DFT results

amorphous WO3 with 4.1 OH/nm² (model of the native oxide on W), reaction O-H* + HfCl4 → O-HfCl3* + HCl at a full inhibitor layer of acetic acid (bound by AcOH + OH* → C2H3O2* + H2O; 3.4 per nm²), less one molecule per cell,, 1.46 nm² cell; optB88-vdW//r2SCAN+rVV10 (remark: not checked against measurements; one patch of a glass that a learned potential made; other bonds change too); reaction energy (from the separated reactants to the separated products) -0.34 eV
HCOOH* → CHOH* + O* on Ru(10-11); rev-vdW-DF2 (remark: not checked against measurements); reaction energy (each species adsorbed separately) -0.71 eV